{"formula": "Ir₅Th", "sg": "#191", "xc": "r²SCAN+SOC", "heat of formation [eV per atom]": -0.5}
{"formula": "Al₂NP", "sg": "#115", "xc": "MACE-MPA-0 (machine-learned potential)", "heat of formation [eV per atom]": -0.8}